Computed values

We ran r2SCAN ΔSCF on Li on Al's site next to interstitial H in wurtzite AlN [P63mc] (charge -1, atom: Li with 1 H at 1.76 Å, 4 N at 1.92 to 2.36 Å and 3 Al at 2.56 to 2.57 Å, part of the defect) (remark: such values missed their lab check, which had only other elements) and found that its core-level Li 1s binding-energy shift (relative to Li on Al's site at charge -2) is 0.92 eV, its initial-state part of the Li 1s shift (relative to Li on Al's site at charge -2) is 1.11 eV and its final-state (screening) part of the Li 1s shift (relative to Li on Al's site at charge -2) is -0.19 eV.
When Si_{Hf}–Li_{i} in monoclinic HfO2 [P2_1/c, No. 14] (charge +1, atom: Li with 5 O at 1.90 to 2.08 Å, 1 Si at 2.43 Å and 1 Hf at 2.78 Å, part of the defect) is calculated with HSE06 ΔSCF on r2SCAN geometries (remark: such values missed their lab check, which had only other elements), the core-level Li 1s binding-energy shift (relative to Li on Hf's site at charge -3) is 0.63 eV.